Simulation summary

Compound & Space group & Case & Functional & Volume per atom [A^3/atom] \\
\hline
WTa$_{2}$Si$_{6}$ & #21 & - & SevenNet-0 (machine-learned potential) & 14 \\
Cu$_{2}$ScLuO$_{2}$S$_{2}$ & #99 & - & GGA-PBEsol & 14 \\
PbSe$_{2}$ & #205 & - & r²SCAN & 31 \\
In$_{2}$S & #164 & - & HSEsol+SOC & 24 \\
Al$_{3}$InN$_{3}$As & #6 & at 4 GPa & HSE & 14 \\
Pt$_{3}$La$_{4}$O$_{8}$ & #139 & - & r²SCAN & 15 \\
GaAuYMg & #216 & - & LDA & 19 \\
Ag$_{3}$Pd & #139 & - & EAM (force field) & 16 \\
B$_{3}$PAsSb & #156 & [0001] axis strained uniaxially by +1.6% & r²SCAN & 15 \\
Ga3AlSb2PN & Pm & - & WC & 21 \\
GaMnInF$_{6}$ & #149 & biaxial ε$_{∥}$ = +1.5%, (0001) plane & r²SCAN & 17 \\
NbMo$_{2}$Si$_{2}$ & #127 & - & GGA-PBEsol & 15 \\